First-principles data

Cd2OS in #122 by r2SCAN → calculated density 5.59 g cm⁻³, E_compound − E_competing phases 72 meV atom⁻¹, crystal binding energy relative to isolated atoms 2.95 eV/atom
1T-PtTe2 by optB86b-vdW → calculated density 9.96 g cm⁻³, E_compound − E_competing phases -72 meV atom⁻¹, density of states at the Fermi energy 0.46 per eV per atom [experiment: density = 9.8 g/cm³ (CdI2 type, single crystal, slightly Pt-deficient, trace S, hydrostatic weighing)]
Li4V2F9 in #165 by r2SCAN → calculated density 3.32 g cm⁻³, E_compound − E_competing phases 33 meV atom⁻¹, crystal binding energy relative to isolated atoms 4.73 eV/atom
GaAsO4 in #13 by r2SCAN → calculated density 6.18 g cm⁻³, crystal binding energy relative to isolated atoms 4.46 eV/atom [experiment: GaAsO4 (hexagonal, P3121): density = 4.2 g/cm³]
Sc2Ti2N3 in #12 by r2SCAN → calculated density 4.50 g cm⁻³, E_compound − E_competing phases 40 meV atom⁻¹, crystal binding energy relative to isolated atoms 6.36 eV/atom, density of states at the Fermi energy 0.39 per eV per atom
Zn2Te3O8 in C2/c by r2SCAN → calculated density 5.54 g cm⁻³, E_compound − E_competing phases -15 meV atom⁻¹, crystal binding energy relative to isolated atoms 3.78 eV/atom
Sc4Bi2O in #139 by r2SCAN → calculated density 6.90 g cm⁻³, E_compound − E_competing phases 104 meV atom⁻¹, crystal binding energy relative to isolated atoms 4.72 eV/atom, density of states at the Fermi energy 0.52 per eV per atom
Sc3PtZn2 in P-3m1 by r2SCAN → calculated density 7.06 g cm⁻³, E_compound − E_competing phases -4 meV atom⁻¹, crystal binding energy relative to isolated atoms 4.19 eV/atom, density of states at the Fermi energy 0.64 per eV per atom
RbLiCdTe2 in #119 by r²SCAN+rVV10 → calculated density 4.82 g cm⁻³, E_compound − E_competing phases -40 meV atom⁻¹, crystal binding energy relative to isolated atoms 2.78 eV/atom
W7MoSe16 in P-6m2 by r²SCAN+rVV10 → calculated density 8.86 g cm⁻³, E_compound − E_competing phases 0 meV atom⁻¹, crystal binding energy relative to isolated atoms 5.13 eV/atom
2H-TaS2 in #194 by rev-vdW-DF2 → calculated density 6.94 g cm⁻³, E_compound − E_competing phases 6 meV atom⁻¹, density of states at the Fermi energy 0.83 per eV per atom [experiment: density = 6.86 g/cm³ (hexagonal)]
Lu2MnSe4 in #227 by r2SCAN → calculated density 6.45 g cm⁻³, E_compound − E_competing phases 1 meV atom⁻¹, crystal binding energy relative to isolated atoms 4.91 eV/atom
CdZnGe2P4 in #82 by r²SCAN+rVV10 → calculated density 4.43 g cm⁻³, E_compound − E_competing phases 12 meV atom⁻¹, crystal binding energy relative to isolated atoms 3.37 eV/atom
Mn2BeB2 in #65 by r2SCAN → calculated density 5.59 g cm⁻³, E_compound − E_competing phases 67 meV atom⁻¹, crystal binding energy relative to isolated atoms 4.86 eV/atom, density of states at the Fermi energy 0.30 per eV per atom
Ba3ScTe5 in P63/mcm by r²SCAN+rVV10 → calculated density 5.89 g cm⁻³, E_compound − E_competing phases 0 meV atom⁻¹, crystal binding energy relative to isolated atoms 4.41 eV/atom, density of states at the Fermi energy 0.19 per eV per atom
Rb2In2As2O in #12 by r²SCAN+rVV10 → calculated density 4.98 g cm⁻³, E_compound − E_competing phases -20 meV atom⁻¹, crystal binding energy relative to isolated atoms 3.20 eV/atom